With HSEsol, we obtain for NaSbSe2 in C2/c a formation energy of -0.71 eV/atom.